First-principles data

Ru at the Σ9 (114)[1-10] symmetric tilt grain boundary in bcc W, substituting for W 1.4 Å from the boundary plane, one solute atom per 0.85 nm² by r2SCAN (remark: this method missed its lab check) => segregation energy from a substitutional site in bulk W (negative if bound) -1.05 eV
Re at the W(001)/TiN(001) coincidence interface, 0.80 nm² of interface per solute atom, surface cell ratio 8:9, relative rotation 45°, residual TiN strain -0.2% / -0.2% by RPBE (remark: not checked against measurements; an idealized interface, with no sites tried inside the TiN) => segregation energy from a substitutional site in bulk W (negative if bound) (most stable site) -0.47 eV